Simulation summary

Q: What does a calculation of effective masses (r2SCAN on HSE06's structure, without spin-orbit coupling) give for Ra₂CdWO₆ (space group #225)?
A: The r²SCAN mean hole effective mass m_h* is 1.00 m0, the m*_DOS,e is 3.67 m0, the electron effective mass in the lightest direction is 1.79 m0, the largest principal value of the conduction-band effective mass tensor is 1.79 m0, the energy separation to the next conduction band at the CBM is 0.87 eV and the hole density-of-states effective mass is 8.63 m0.

Q: What does a calculation of effective masses (r2SCAN on HSE06's structure, without spin-orbit coupling) give for GaAlN₂ (space group #31)?
A: The r²SCAN mean hole effective mass m_h* is 0.87 m0, the m*_DOS,e is 0.25 m0, the electron effective mass in the lightest direction is 0.25 m0, the largest principal value of the conduction-band effective mass tensor is 0.27 m0, the energy separation to the next conduction band at the CBM is 0.46 eV and the hole density-of-states effective mass is 1.71 m0.

When ZnS (F-43m) is measured, the hole mass is 0.59 m_e (zincblende, 300 K) and the electron mass is 0.34 m_e (cubic).
Q: What does a calculation of effective masses (r2SCAN on HSE06's structure, without spin-orbit coupling) give for zinc-blende ZnS (space group F-43m)?
A: The r²SCAN mean hole effective mass m_h* is 0.78 m0, the m*_DOS,e is 0.20 m0, the electron effective mass in the lightest direction is 0.20 m0, the largest principal value of the conduction-band effective mass tensor is 0.20 m0, the energy separation to the next conduction band at the CBM is 4.27 eV and the hole density-of-states effective mass is 2.27 m0.

Task: estimate the a calculation of effective masses (r2SCAN on HSE06's structure, without spin-orbit coupling) result for BaSr4CaO6 (space group Pmmm).
Answer: r²SCAN mean hole effective mass m_h* 0.91 m0, m*_DOS,e 0.94 m0, electron effective mass in the lightest direction 0.49 m0, largest principal value of the conduction-band effective mass tensor 0.62 m0, energy separation to the next conduction band at the CBM 1.06 eV and hole density-of-states effective mass 5.66 m0